Compound  Space group  Case  Method  Remark  Result  lab value
Sn2AlTi9CsSb4  No. 187  -  r2SCAN+rVV10  the magnetic order is undecided  maximum atomic magnetic moment μ_max 0.48 μ_B; magnetic polarization J 0.01 T; magnitude of the spin polarization at the Fermi level 17 %  -
K2BiPaO6  P23  -  r2SCAN  -  mass density 5.63 g/cm^3; E_compound − E_competing phases 80 meV per atom; cohesion energy 4.99 eV atom⁻¹  -
InAlS3  P31c  (0001) surface  r2SCAN+rVV10  may be polar  E_surf 0.20 J m-2  -
zinc iodide  No. 1  -  r2SCAN+rVV10  -  E_compound − E_competing phases 39 meV per atom  -
ZrSn2S6  P-31m  -  r2SCAN+rVV10  -  K0 33 GPa  -
tricadmium silicate  No. 132  -  r2SCAN  -  modulus of rigidity 35 GPa; Young's modulus E 98 GPa  -
In8Zn8Sb8HTe8  No. 8  -  r2SCAN+rVV10  -  net magnetization 0.00 Bohr magnetons per atom  -
Zn4PNCl2  No. 121  -  r2SCAN+rVV10  -  modulus of rigidity 27 GPa; Young's modulus E 71 GPa  -
Tl4Hf3O12  P-1  -  HSE06  -  calculated min. direct gap 2.62 eV; calculated E_gap with SO coupling 2.52 eV  -
Rh4Pt3Se13  No. 143  -  r2SCAN+rVV10  -  formation enthalpy -0.43 eV atom⁻¹  -
Li3In17N18  Pm  -  r2SCAN  -  V/N 14.8 Å³ per atom  -
Pt5YAs  No. 123  -  r2SCAN  -  modulus of rigidity 57 GPa; Young's modulus E 157 GPa  -
UNi5  F-43m  -  r2SCAN  -  net magnetization 0.02 Bohr magnetons per atom  -
germanium disulfide  No. 142  (100) facet  r2SCAN  -  E_surf 0.50 J m-2  -
GaInTe2  No. 58  hydrogen interstitial  r2SCAN+rVV10, against HSE06's band edges  relaxed again to a b axis 7% shorter than its try's  donor CTL below the CB minimum 0.72 eV; EA − EV 0.14 eV; energy separation between the deepest defect level and the nearest band edge 0.14 eV; formation energy of H_i⁺ at the VBM 1.70 eV  -
Fe2Al  P-3m1  -  r2SCAN  -  formation enthalpy -0.23 eV atom⁻¹  -
CoSi4  No. 139  -  r2SCAN  -  mass density 4.08 g/cm^3; E_compound − E_competing phases 130 meV per atom; cohesion energy 4.79 eV atom⁻¹; density of states at the Fermi level 0.22 per eV per atom  -
RhInCs2Te2Se2  No. 166  -  r2SCAN+rVV10  -  net magnetization 0.00 Bohr magnetons per atom  -
nickel chromate  No. 63  -  r2SCAN+U  -  maximum atomic magnetic moment μ_max 1.67 μ_B; magnetic polarization J 0.00 T; min(E_non-FM) − EFM -6 meV per magnetic atom  -
ReTi15La16Ge16  No. 121  -  r2SCAN  -  V/N 23.6 Å³ per atom  -
Nb4Pt2N3  No. 166  -  r2SCAN  -  mass density 11.81 g/cm^3; cohesion energy 6.72 eV atom⁻¹; density of states at the Fermi level 0.552 per eV per atom  -
Os4Nd3SrSi12  No. 44  (210) facet  r2SCAN  -  E_surf 1.41 J m-2  -
BeYSiN3  No. 9  -  r2SCAN  -  formation enthalpy -1.50 eV atom⁻¹  -
Cs2SiTe3  No. 12  -  r2SCAN  -  modulus of rigidity 4 GPa; Young's modulus E 11 GPa  -
CaGeN2  No. 29  -  HSE06  -  calculated min. direct gap 3.89 eV; calculated E_gap with SO coupling 3.88 eV; mass density 4.33 g/cm^3; E_compound − E_competing phases -137 meV per atom  -
AlZr2GeSi2  No. 38  (015) facet  r2SCAN  -  E_surf 1.53 J m-2  -
cadmium hydroxychloride  No. 160  -  r2SCAN+rVV10  -  net magnetization 0.00 Bohr magnetons per atom  -
corundum-type indium oxide  -  ion: H, by: interstitial, directions: 3  HSE06 (on a learned potential's structures, which DFT didn't relax again where its forces were small, with any size correction from that potential's own relaxations, and in HSE06's lattice)  -  HSE06 hydrogen interstitial migration energy for three-dimensional diffusion 0.73 eV  -
LiPrCo26Ni14Al4B12  R3m  -  r2SCAN  -  modulus of rigidity 97 GPa; Young's modulus E 252 GPa  -
Os2Re3ZrSc2  No. 166  -  r2SCAN  -  mass density 13.45 g/cm^3; E_compound − E_competing phases 105 meV per atom; cohesion energy 6.93 eV atom⁻¹; density of states at the Fermi level 0.80 per eV per atom  -
wurtzite silicon carbide  -  -  HSE06  -  calculated min. direct gap 5.06 eV  SiC (cubic, F-43m): smallest direct gap 6.0 eV (300 K)
Ru5WTi2B2  No. 127  (211) facet  r2SCAN  -  E_surf 3.11 J m-2  -